Computed values

According to r2SCAN+U+rVV10, FeI6U (#12) has a band center ε_5p − E_VBM of occupied I states of -2.09 eV. At the DFT (r2SCAN) level, FeMnSc (#74) shows a B0 of 75 GPa. At the DFT (r2SCAN) level, wadeite-type K2O9Si3Sn shows an energy above the convex hull of 0.0 meV atom⁻¹, a cohesive energy Ec of 5.65 eV/atom, a crystal density of 3.43 g/cm3 and a ΔEf with SOC of -2.681 eV/atom. At the r2SCAN+rVV10 level, SeTe (#139) shows a density of states at the Fermi level of 0.34 per eV per atom. At the r2SCAN+rVV10 level, AgAuBiTe3 (#11) shows a computed fundamental gap including spin–orbit effects of 0.00 eV. At the DFT (r2SCAN) level, As2P3Sc6Se (#12) shows a B0 of 97 GPa. At the r2SCAN+rVV10 level, Ca2La3Sb3 (#193) shows a Js of 0.076 T and a spin polarization P at the Fermi energy of 40 %. According to r2SCAN+U, CK2Mn3O11V2 (#176) has an average QTAIM atomic volume of K of 18.9 Å^3, an average QTAIM atomic volume of Mn of 9.9 Å^3, an average QTAIM atomic volume of V of 7.6 Å^3, an average QTAIM atomic volume of C of 3.5 Å^3 and an average QTAIM atomic volume of O of 15.3 Å^3. According to DFT (r2SCAN), AuRh2Sc4 (#166) has a spectral extent of optical hyperbolicity of 0.00 eV and a mean imaginary part of the interband dielectric function from 800 to 2500 nm of 31. According to DFT (r2SCAN), InMg2Pt3Y3 (#38) has an unscreened Drude ħω_p of 3.58 eV, a lowest bare plasma energy over all polarisations of 2.60 eV, a first (lowest) plasmon energy of 12.04 eV, a plasmonic figure of merit −ε′/ε″ at 633 nm of 0.06, a total solar absorptance of an opaque surface of 41 % and a luminous transmittance of a 10 nm thick film of 29 %. According to DFT (r2SCAN), F12Hg6Na (#148) has a volume per atom of 15.5 Å³ per atom. At the hybrid DFT (HSE06) level, O12Pa3Rb4U (#229) shows a computed bandgap energy of 4.02 eV.